Simulation summary

With RPBE//r2SCAN+rVV10, we obtain for the reaction O-Hf(C5H5)(OH)2* + H2O → O-Hf(OH)3* + CpH (co-reactant's ligand exchange; following O-H* + HfCp(NMe2)3 → O-Hf(C5H5)(NMe2)2* + HNMe2 and then O-Hf(C5H5)(NMe2)2* + H2O → O-Hf(C5H5)(NMe2)(OH)* + HNMe2 and then O-Hf(C5H5)(NMe2)(OH)* + H2O → O-Hf(C5H5)(OH)2* + HNMe2; the grafted Hf is bonded to one O of the surface) on α-cristobalite SiO2(101) with 4.9 single silanols per nm² (1.63 nm² cell) (remark: not checked against measurements) a reactant adsorption energy (negative if bound) of -0.38 eV, a reaction energy from separated reactants to separated products of -0.09 eV, a reaction energy for the lowest-energy site found, between separated reactants and separated products of -0.17 eV, a reaction energy ΔE, separated reactants → adsorbed products (before desorption) of 0.29 eV and an energy required to desorb the gaseous product of -0.38 eV.

With HSE06-D3(BJ)//r2SCAN+rVV10 with a ωB97M-V cluster correction, we obtain for the reaction SiHCl3(g) → SiHCl2* + Cl* (dissociative adsorption) at the two atoms of one dimer (bare Si and bare Si) on otherwise H-covered Si(001)-2×1, with one C atom in the nearest like top site that isn't bonded to the site (2.36 nm² cell) (remark: not checked against measurements) a reactant adsorption energy (negative if bound) of -0.58 eV and a reaction energy from separated reactants to product of -2.58 eV.

With HSE06-D3(BJ)//r2SCAN+rVV10, we obtain for the reaction Ge2H6(g) + Cl* → GeH3* + GeH3Cl(g) (exchange with a surface group; the two bonds swap partners) at a surface Si atom on Cl-covered Si(110) (1.25 nm² cell) (remark: not checked against measurements; includes the strain of a crowded layer) a reactant adsorption energy (negative if bound) of -0.34 eV and a reaction energy from separated reactants to separated products of 0.14 eV.

Calculations on the reaction O-H* + ZnCl2 → O-ZnCl* + HCl (first ligand exchange) on bixbyite In₂O₃(111) ALD starting surface with 3.4 bridging hydroxyls (OH) per nm² (A = 1.78 nm² per surface cell) with ωB97M-V//r2SCAN+rVV10 (remark: not checked against measurements) yield a reactant adsorption energy (negative if bound) of -2.42 eV, a reaction energy from separated reactants to separated products of 0.00 eV, a reaction energy ΔE, separated reactants → adsorbed products (before desorption) of -0.22 eV and an energy required to desorb the gaseous product of 0.21 eV.

With HSE06-D3(BJ)//r2SCAN+rVV10 with a CCSD(T) cluster correction, we obtain for the etch step ClF3(g) → ClF2 (near the surface, with no covalent bond to it) + F (held as an anion, near the surface but with no covalent bond to it), with none of the surface's bonds parted (the first reaction of ClF3 near the Si-N back bond (to *NH) of (*N)2(*NH)SiF) on β-Si₃N₄(0001) surface with 6.0 NH₂ and 6.0 NH groups per nm² (surface area of 1.50 nm² per cell) (remark: not checked against measurements) a reactant adsorption energy before reaction (negative means binding) of -0.43 eV.

With RPBE//r2SCAN+rVV10, we obtain for the reaction O-H* + MgCp2 → O-Mg(C5H5)* + CpH (first ligand exchange) on β-phase Ga₂O₃(010) surface after hydroxylation, with areal densities of 5.8 nm⁻² for terminal OH and 5.8 nm⁻² for bridging OH (A = 1.37 nm² per surface cell) (remark: not checked against measurements) a reactant adsorption energy (negative if bound) of 0.35 eV, a reaction energy from separated reactants to separated products of -0.57 eV, a reaction energy for the lowest-energy site found, between separated reactants and separated products of -1.26 eV, a reaction energy ΔE, separated reactants → adsorbed products (before desorption) of -0.19 eV and an energy required to desorb the gaseous product of -0.38 eV.

With rev-vdW-DF2//r2SCAN+rVV10, we obtain for the reaction SiMe3(NMe2) → SiMe3* + NMe2* (dissociative adsorption) on unterminated amorphous Al₂O₃ (in-plane supercell area of 1.11 nm²) (remark: not checked against measurements; one patch of a glass that a learned potential made) an E_ads before reaction (negative = bound) of -1.82 eV, a reaction energy ΔE (separated reactants → product) of -2.05 eV and a reaction energy (from the separated reactants to the product, at the best site found) of -2.61 eV.

Calculations on the reaction GeH4(g) → GeH3* + H* (dissociative adsorption; GeH3 goes to the Si atom and H to the Ge atom) at two bonded surface atoms (bare Si and bare Ge) on otherwise H-passivated Si(110) surface (A = 1.25 nm² per surface cell) with rev-vdW-DF2//r2SCAN+rVV10 (remark: not checked against measurements) yield a reactant adsorption energy (negative if bound) of -0.34 eV and a reaction energy ΔE, separated reactants → product, at the most favorable site found of -1.91 eV.

Calculations on the reaction GeH4(g) → GeH3* + H* (dissociative adsorption; GeH3 goes to the Ga rest atom and H to the Ga adatom) at an adatom and the nearest rest atom (bare Ga and bare Ga) on 2×2 Ga adatom structure of clean GaN(0001) (A = 1.05 nm² per surface cell) with rev-vdW-DF2//r2SCAN+rVV10 (remark: not checked against measurements) yield a reactant adsorption energy (negative if bound) of -0.44 eV and a reaction energy from separated reactants to product of -1.50 eV.

Calculations on the ligand transfer O* + SOCl2 → O-SOCl* + Cl*, which hands Cl to a top Mo atom (originally bonded to 6 O) on clean α-MoO₃(010) surface (surface area of 1.29 nm² per cell) with rev-vdW-DF2//r2SCAN+rVV10 (remark: not checked against measurements; the slab may be too thin) yield a reactant adsorption energy before reaction (negative means binding) of -0.21 eV and a reaction energy relative to the separated reactants of 1.30 eV.

With rev-vdW-DF2//r2SCAN+rVV10, we obtain for the ligand transfer O* + SO2Cl2 → O-SO2Cl* + Cl*, which hands Cl to a top Ti atom (originally bonded to 5 O) on bare rutile TiO2(110) (1.15 nm² cell) (remark: not checked against measurements; sensitive to the slab's thickness) a reactant adsorption energy before reaction (negative means binding) of -0.78 eV and a reaction energy relative to the separated reactants of -1.96 eV.

Calculations on the reaction O-H* + GaMe3 → O-GaMe2* + CH4 (first ligand exchange) on hydroxylated monoclinic HfO2(001), with 7.6 bridging OH per nm² (in-plane supercell area of 1.06 nm²) with r2SCAN+rVV10 (remark: not checked against measurements) yield an E_ads before reaction (negative = bound) of -1.21 eV, a reaction energy from separated reactants to separated products of -1.26 eV, a net energy change from isolated reactants to isolated products at the most favorable site examined of -2.12 eV, a ΔE (separated reactants → adsorbed products, before desorption) of -1.45 eV and a ΔE_des (gaseous product) of 0.19 eV.

Calculations on the reaction SiCl2(g) + Cl* → SiCl3* (insertion in a surface bond) at a surface Ge atom on Ge(111) surface covered with adsorbed chlorine (A = 1.25 nm² per surface cell) with HSE06-D3(BJ)//r2SCAN+rVV10 with a CCSD(T) cluster correction (remark: not checked against measurements) yield a reactant adsorption energy (negative if bound) of -0.33 eV and a reaction energy from separated reactants to product of -1.59 eV.

Calculations on the reaction AsH2C(CH3)3(g) → AsHC(CH3)3* + H* (dissociative adsorption; AsHC(CH3)3 goes to the Al atom and H to the As atom) at two bonded surface atoms (bare Al and bare As) on AlAs(110) clean surface (A = 1.36 nm² per surface cell) with ωB97M-V//r2SCAN+rVV10 (remark: not checked against measurements) yield a reactant adsorption energy (negative if bound) of -1.21 eV and a reaction energy from separated reactants to product of -0.86 eV.